DFT results

Q: What does r²SCAN give for the point defect Mo_Zr in tetragonal manganese iron zirconium silicide MnFeZrSi2 [I-4m2] (1 in 5)?
A: The density of states within about 0.4 eV of the Fermi level is 0.447 states/eV per atom, the spin polarisation near the Fermi level is 8.64 %, the net spin moment of the cell is 25.52 μB and the largest spin moment on one atom is 2.969 μB.

Q: What does HSE give for a (010) slab of monoclinic Ca2Ir2InSn3 intermetallic [Cm] (10.8 Å film)?
A: The work function is 4.06 eV.

Task: estimate the optB86b-vdW result for the point defect Ga_Cd in cubic CdO (cadmium oxide) [Fm-3m] (1 in 16) (remark: doubtful: it includes the strain energy of another functional's geometry).
Answer: substitution energy -1.34 eV

Q: What does GGA-PBEsol give for the point defect V_Rh (q = 0) (site 4 of 4) in tetragonal Sc2TaRh9 intermetallic [P4/mmm] (48-atom cell)?
A: The density of states within about 0.4 eV of the Fermi level is 0.933 states/eV per atom.